Calculated properties

RhTaO4 (P-421m) by r2SCAN+rVV10 -> static dielectric constant ε_0 23
cubic MgLi2F4 (Fd-3m) by DFT-r2SCAN -> static dielectric constant ε_0 7
monoclinic SrCa2O6 (C2) by DFT-r2SCAN -> static dielectric constant ε_0 8
MgS (P63mc) by DFT-r2SCAN -> static dielectric constant ε_0 6; vs experimental value: MgS (rock salt, Fm-3m): static permittivity 11
monoclinic BeBaB2O5 (C2) by r2SCAN+rVV10 -> static dielectric constant ε_0 7
LiMgAs (F-43m) by DFT-HSE06 -> static dielectric constant ε_0 12
NaLi3Zn2Cl8 (P1) by r2SCAN+rVV10 -> static dielectric constant ε_0 4
rhombohedral LiAsF6 (R-3) by r2SCAN+rVV10 -> static dielectric constant ε_0 5
triclinic Ga2TlAsSe6 (P1) by r2SCAN+rVV10 -> static dielectric constant ε_0 17
triclinic IrI2Cl (P-1) by r2SCAN+rVV10 -> static dielectric constant ε_0 7
PbF2 (Fm-3m) by DFT-r2SCAN -> static dielectric constant ε_0 31; vs experimental value: static permittivity 29.3 (cubic, temperature doubtful, printed as about 20 K)
Na2Li(NO3)3 (Cc) by DFT-r2SCAN -> static dielectric constant ε_0 7
orthorhombic WBi2O6 (Pca2_1) by DFT-r2SCAN -> static dielectric constant ε_0 41; vs experimental value: static permittivity 60 (russellite, 298 K)
orthorhombic Hf2N2Se (Immm) by r2SCAN+rVV10 -> static dielectric constant ε_0 25
orthorhombic NbO2Cl (Ama2) by r2SCAN+rVV10 -> static dielectric constant ε_0 24
monoclinic ZrHfSr2O6 (P2_1/c) by DFT-r2SCAN -> static dielectric constant ε_0 33